Within DFT (r2SCAN), LaPdCuP2 (I-4m2, #119) is found to have an absorption cross section per unit volume of a small sphere in water from 400 to 700 nm of 13 μm²/μm³ and an absorption cross section per unit volume of a small sphere in water from 700 to 1350 nm of 5.3 μm²/μm³.
Within DFT (r2SCAN), Ca5Mg (P4/mmm, #123) is found to have an absorption cross section per unit volume of a small sphere in water from 400 to 700 nm of 71 μm²/μm³ and an absorption cross section per unit volume of a small sphere in water from 700 to 1350 nm of 5.0 μm²/μm³.
Within r2SCAN+rVV10, Nb2NiSeS4 (Cmcm, #63) is found to have an absorption cross section per unit volume of a small sphere in water from 400 to 700 nm of 14 μm²/μm³ and an absorption cross section per unit volume of a small sphere in water from 700 to 1350 nm of 3.8 μm²/μm³.
Ca4Cu3In (Pmm2, #25) was studied in DFT (r2SCAN), where its absorption cross section per unit volume of a small sphere in water from 400 to 700 nm equals 40 μm²/μm³ and its absorption cross section per unit volume of a small sphere in water from 700 to 1350 nm equals 5.2 μm²/μm³.
Within DFT (r2SCAN), YMg5Pt2 (Immm, #71) is found to have an absorption cross section per unit volume of a small sphere in water from 400 to 700 nm of 23 μm²/μm³ and an absorption cross section per unit volume of a small sphere in water from 700 to 1350 nm of 3.8 μm²/μm³.
Sc8RuIr2 (C2/m, #12) was studied in DFT (r2SCAN), where its absorption cross section per unit volume of a small sphere in water from 400 to 700 nm equals 14 μm²/μm³ and its absorption cross section per unit volume of a small sphere in water from 700 to 1350 nm equals 5.7 μm²/μm³.
Within DFT (r2SCAN), Ir5Ga6 (Immm) is found to have an absorption cross section per unit volume of a small sphere in water from 400 to 700 nm of 16 μm²/μm³ and an absorption cross section per unit volume of a small sphere in water from 700 to 1350 nm of 5.9 μm²/μm³.
Within DFT (r2SCAN), ScMgZr2N (P4/mmm, #123) is found to have an absorption cross section per unit volume of a small sphere in water from 400 to 700 nm of 16 μm²/μm³ and an absorption cross section per unit volume of a small sphere in water from 700 to 1350 nm of 5.6 μm²/μm³.
Within DFT (r2SCAN), PdAu2Ga8 (C2/m, #12) is found to have an absorption cross section per unit volume of a small sphere in water from 400 to 700 nm of 9.7 μm²/μm³ and an absorption cross section per unit volume of a small sphere in water from 700 to 1350 nm of 2.2 μm²/μm³.
Sc3Au2Al3 (P-62m, #189) was studied in DFT (r2SCAN), where its absorption cross section per unit volume of a small sphere in water from 400 to 700 nm equals 19 μm²/μm³ and its absorption cross section per unit volume of a small sphere in water from 700 to 1350 nm equals 4.3 μm²/μm³.
Within DFT (r2SCAN), Na2In3Ge (Cm, #8) is found to have an absorption cross section per unit volume of a small sphere in water from 400 to 700 nm of 11 μm²/μm³ and an absorption cross section per unit volume of a small sphere in water from 700 to 1350 nm of 5.1 μm²/μm³.
Within DFT (r2SCAN), Ir4Pt (Immm, #71) is found to have an absorption cross section per unit volume of a small sphere in water from 400 to 700 nm of 7.4 μm²/μm³ and an absorption cross section per unit volume of a small sphere in water from 700 to 1350 nm of 1.7 μm²/μm³.
CuInZrTeSe2 (Cmcm, #63) was studied in r2SCAN+rVV10, where its absorption cross section per unit volume of a small sphere in water from 400 to 700 nm equals 12 μm²/μm³ and its absorption cross section per unit volume of a small sphere in water from 700 to 1350 nm equals 1.7 μm²/μm³.
Y2AuZn3Al4 (P-4m2, #115) was studied in DFT (r2SCAN), where its absorption cross section per unit volume of a small sphere in water from 400 to 700 nm equals 13 μm²/μm³ and its absorption cross section per unit volume of a small sphere in water from 700 to 1350 nm equals 5.7 μm²/μm³.
Within DFT (r2SCAN), MgGa4 (Imma) is found to have an absorption cross section per unit volume of a small sphere in water from 400 to 700 nm of 3.9 μm²/μm³ and an absorption cross section per unit volume of a small sphere in water from 700 to 1350 nm of 1.0 μm²/μm³.
La6Zn2Al (Immm, #71) was studied in DFT (r2SCAN), where its absorption cross section per unit volume of a small sphere in water from 400 to 700 nm equals 19 μm²/μm³ and its absorption cross section per unit volume of a small sphere in water from 700 to 1350 nm equals 4.0 μm²/μm³.